DFT results

We ran HSE06 on a (100) film of Y₈Ti intermetallic (about 10 Å thick ({110} on the underlying cubic axes)) and found that its average DOS within approximately ±0.2 eV of the Fermi level is 1.236 states/eV per atom.
When Al substituting for Si in Rh4NiSi2 in R-3m (1 in 8) is calculated with HSEsol, the average DOS within approximately ±0.4 eV of the Fermi level is 0.335 states/eV per atom and the spin polarization P close to the Fermi level is -10.83 %.
When Sc_Ti (site 2 of 2) in strontium titanium oxide (Sr₂Ti₃O₈) in C2/m, No. 12 (1 in 6) is calculated with RS-DDH, the calculated largest energy gap near the Fermi level is 3.714 eV, the calculated energy gap between occupied and unoccupied states is 0.536 eV, the total magnetic moment per cell is 1 Bohr magnetons and the largest on-site spin moment is 0.233 Bohr magnetons.
We ran LDA on Ca2MnPd9 in P4/mmm and found that its average DOS within approximately ±0.4 eV of the Fermi level is 0.832 states/eV per atom, its spin polarization P close to the Fermi level is -0.51 % and its largest on-site spin moment is 3.947 Bohr magnetons.
When Ta substituting for Y in Y3AlO in Pm-3m (1 in 24) is calculated with r²SCAN+D3(BJ)-ATM (remark: doubtful), the energy of substitution is 2.41 eV.
When a (0 0 1) slab of scandium arsenide (Sc₂As) in P4/nmm, No. 129 (14.8 Å film) is calculated with HISS+SOC (remark: doubtful: it includes the strain energy of another functional's geometry), the surface energy is 1.20 J/m2.
We ran PBEsol on a (0 0 1) slab of yttrium rhenium silicide (YRe₄Si₂) in P4₂/mnm, No. 136 (8.2 Å film) and found that its surface energy is 3.04 J/m2.
We ran PBEsol on neutral v_Zr (17-fold site) in zirconium lead phosphide (Zr₅Pb₃P) in P6₃/mcm, No. 193 (36-atom cell) and found that its average DOS within approximately ±0.4 eV of the Fermi level is 0.575 states/eV per atom.
When ThZr₃N₄I₄ in I4mm, No. 107 is calculated with RS-DDH, the calculated band gap is 2.76 eV.
When CuAgSn₂Zn₂Mn₂Se₈ in C2, No. 5 is calculated with LDA, the average DOS within approximately ±0.4 eV of the Fermi level is 0.228 states/eV per atom, the spin polarization P close to the Fermi level is -3.57 % and the largest on-site spin moment is 4.383 Bohr magnetons.
We ran BEEF-vdW on Ca₅Ag₄Zn intermetallic in P4/mmm, No. 123 and found that its average DOS within approximately ±0.2 eV of the Fermi level is 0.761 states/eV per atom.
We ran r2SCAN on Pd_Rh (site 4 of 4) in W₂Rh₉Zn intermetallic in P4/mmm, No. 123 (11.1% Pd) and found that its lattice constant a is 3.825 Å, its cell length c is 11.52 Å, its average of the 12 shortest interatomic distances from the doping site is 2.715 Å and its relative variation of the volume per atom is 0.517 %.